Cd4HgZnS6 (P3m1); hybrid DFT (HSE06); calculated max. energy gap near EF: 1.685 eV; calculated energy gap between occupied and unoccupied states: 1.685 eV
Ag2CdSnS3Se (Cm); r²SCAN+rVV10; E_form: -0.46 eV/atom
barium nitride hydride (No. 160), O substituting for N (O_N), substituted fraction x = 1/7; BLYP (remark: doubtful: it includes the strain energy of another functional's geometry); substitution energy E_sub: -3.03 eV
Mg2Au (Pnma), neutral Au-on-Mg antisite (site 2 of 2), 24-atom cell, Au-rich; r²SCAN+SOC (remark: doubtful: it includes the strain energy of another functional's geometry); defect formation enthalpy ΔHf: -0.82 eV
K4In4AsP3 (P1); hybrid DFT (HSE06); average nearest-neighbor distance around As (CN = 3): 2.733 Å
Ir2 Mg1 Ti2, thin film exposing the (101) face, ~11 Å thick, indexed on the ordered crystal's axes, outermost Ir replaced by Co; DFT (r2SCAN); electron work function: 3.75 eV
As2 Ga1 In7 P6 (No. 156), Pb substituting for In (Pb_In) (site 7 of 7), substituted fraction x = 1/21; optB88-vdW (remark: doubtful: it includes the strain energy of another functional's geometry); substitution energy E_sub: 1.08 eV
Ca2 Co1 Cu1 O4 (No. 65); r²SCAN+rVV10 (remark: doubtful); mean atomic volume: 11.8 Å3/atom
Ge2 V3 W3 (No. 155), (10-10)-oriented surface, 9.8 Å thick; hybrid DFT (HSE06); calculated bandgap energy: 0.00 eV
B1 Ni2 Pt1 (No. 63); r²SCAN+rVV10; mean atomic volume: 10.3 Å3/atom
Au12 In1 Mg3 (No. 123), Ga substituting for Au (Ga_Au) (site 4 of 5), substituted fraction x = 1/24; MACE-MPA-0 (machine-learned potential); substitution energy E_sub: 0.05 eV
SbTe (P-3m1), Ga substituting for Sb (site 2 of 3), 5.56% Ga; r²SCAN+D3(BJ); a: 4.271 Å; c lattice constant: 24.05 Å; mean dopant-site bond length (CN = 6): 2.935 Å; ΔV/V (per-atom volumes): -1.502 %
Ni1 Ti2 W1 (No. 123), neutral W vacancy (V_W), 32-atom simulation cell; DFT (r2SCAN); DOS within ~0.4 eV of EF: 0.931 states/eV per atom
B2 C2 Sr1 (No. 140); RPA@r²SCAN; E_form: -0.38 eV/atom
BaLaPd2Ga2, (11-20) film, about 9 Å thick, with Pb for the outermost Ga; WC; DOS within ~0.2 eV of EF: 0.718 states/eV per atom
CoTeBr (Pmmn), sheet, 1 layer; PBEsol+SOC; DOS within ~0.2 eV of EF: 0.509 states/eV per atom; maximum spin magnetic moment on a single atom: 0.000 Bohr magnetons